When a 2D slab of TaS2 (-1.5% equibiaxial in-plane strain) is calculated with DFT (PBE), the lowest ω_opt(Γ) (< 0 if imaginary) is 224.6 cm⁻¹.
We ran DFT (r2SCAN) on Li2SnV3O8 (Cc) and found that its total magnetic moment per atom is 0.36 μB/atom.
We ran DFT (PBEsol) on ordered MgSn0.5Si0.5N2 (I-4) (biaxially strained by +1.5% in the (100) plane, cell otherwise fixed) and found that its computed direct band gap is 2.142 eV.
When BaCrSTe (Pmm2) is calculated with DFT (PBEsol), the electronic DOS in a window of about ±0.2 eV centered on the Fermi energy is 0.301 states/eV per atom, the spin polarization near the Fermi level is 99.48 % and the largest single-site spin moment (m_max) is 3.306 μ_B.